Simulation summary

Compound & Symmetry & System & Method & Remark & Result \\
\hline
reaction of HF(aq) with the low-k SiOCH model cluster Si(OH)3-CH3 that cleaves the Si–C bond & - & plus 6 explicit H2O, etchant conc. 1 M, proceeding associatively & ωB97M-V/SMD//B3LYP-D4 & this method missed its lab check & Gibbs free energy barrier at 25 °C (largest rise from the reactants or any preceding minimum) 164.5 kJ mol⁻¹; log10 of the Eyring rate constant per bond (s⁻¹) at 25 °C and 1 M etchant -16.0; base-10 logarithm of the second-order rate constant per bond in L/(mol·s) from the Eyring equation at 25 °C and infinite dilution -16.0 \\
HfF4(-111) & - & reaction Hf(CH3)2* + F* + CH4(g) → Hf(CH3)3* + HF(g) at a top Hf atom (originally bonded to 6 F), 1.78 nm² cell & r2SCAN+rVV10 & not checked against measurements & reaction energy of ligand uptake 3.08 eV \\
IrAl & Pm-3m & (111) cleavage, 4.23 Å × 7.33 Å simulation cell, separated along a stepped cut & RPBE on rescaled r2SCAN geometries & not checked against measurements; may be of another magnetic state & relaxed cleavage energy (sum over both faces, most stable structure found in r2SCAN) 4.07 J/m2 \\
amorphous In-Ga mixed oxide with a molar In-to-Ga ratio of 1:2 & - & O atom (bonded to 2 In and 1 Ga; 1.65 Å from the defect) at interstitial H (charge +1; as a hydroxyl; nearest metals Ga at 2.3 Å, Ga at 2.4 Å, In at 2.5 Å, Ga at 3.0 Å and In at 3.0 Å) & r²SCAN & not checked against measurements; a learned potential made the glass; without the cell's charged background, about 0.2 eV higher per unit of positive charge; with the core hole its sign may differ & initial-state contribution to the O 1s binding energy shift from the average over O atoms in the defect-free film -0.34 eV; O 1s binding energy shift in the initial-state approximation, relative to the same atom without the defect 0.33 eV \\
wurtzite ZnO & P63mc & Ag on Zn's site next to interstitial Li, charge +1, spin 1/2, about Cs symmetry, nucleus: Ag with 4 O at 2.03 to 2.38 Å and 1 Li at 2.60 Å, part of the defect and with the most spin & HSE06 & transition-metal guests' couplings missed their lab check; the orbital term is left out, and may be large & isotropic component of the silver-107 hyperfine tensor -65.3 MHz; silver-107 anisotropic hyperfine interaction parameter b (with A∥ = a + 2b) -28.3 MHz \\
gaseous MoOCl(NEt2) & - & name: chloro(diethylamido)oxomolybdenum & G0W0@ωB97X-D3(BJ)//ωB97X-D3(BJ) & not checked against measurements; a ground state's spin is unsure & binding energy of occupied level 25, counted from the highest, with levels of like energy grouped 19.9 eV; binding energy of occupied level 26, counted from the highest, with levels of like energy grouped 20.7 eV; binding energy of occupied level 27, counted from the highest, with levels of like energy grouped 23.4 eV; binding energy of occupied level 28, counted from the highest, with levels of like energy grouped 23.8 eV; binding energy of occupied level 29, counted from the highest, with levels of like energy grouped 25.0 eV; binding energy of occupied level 30, counted from the highest, with levels of like energy grouped 27.6 eV \\
Rh interstitial in a-AlN & - & average of the lowest-energy sites of the cells & DD-PBE0 on r2SCAN geometries & not checked against measurements; a learned potential made the glass & trap level E_t − E_v (1+/0) 1.88 eV; trap level E_t − E_v (0/1−) 2.16 eV \\
a Si dangling bond (backed by two C and one N) with P in place of the Si near the interface of nitrided SiO2 on 4H-SiC(11-20) & - & 0.7 Å into the 4H-SiC from interface 2 & HSE06 & one site in one model & net spin polarization N↑ − N↓ in charge state -2 0.00 Bohr magnetons; shortest bond length of the P atom, to N, charge state -2 1.791 Å; q_IAO(P), charge state -2 0.20 e \\